Calculated properties

Calculations on the gas-phase insertion Pt(MeCp)(CH3)3 + SiHCl → Pt(SiHClCH3)(MeCp)(CH3)2 with ωB97X-D3(BJ) yield a Hirshfeld charge at the Pt center of the product of 0.40 e and a Hirshfeld charge at the Si center of the product of 0.23 e.